tetragonal O₃SrTi, Ir dopant on a Ti site, charge +1, spin 1, about C1 symmetry, nucleus: Ir with 6 O at 1.88 to 1.98 Å, part of the defect and with the most spin / PBEsol on HSE06 geometries (remark: transition-metal guests' couplings missed their lab check; much of the isotropic part may be the PAW potential's error; the PAW potential made test molecules' isotropic parts too large; some of the distortion may be the host's own; the orbital term is left out, and may be large; the isotropic part lacks core polarization) / isotropic ¹⁹³Ir hyperfine coupling a -47.0 MHz
β-N₄Si₃, Ir dopant on a Si site, charge -1, spin 1, about Cs symmetry, nucleus: Ir with 5 N at 1.94 to 2.51 Å, part of the defect and with the most spin / PBEsol on HSE06 geometries (remark: transition-metal guests' couplings missed their lab check; the ground state is unsure; much of the isotropic part may be the PAW potential's error; the PAW potential made test molecules' isotropic parts too large; the orbital term is left out, and may be large; the isotropic part lacks core polarization) / isotropic ¹⁹³Ir hyperfine coupling a -34.9 MHz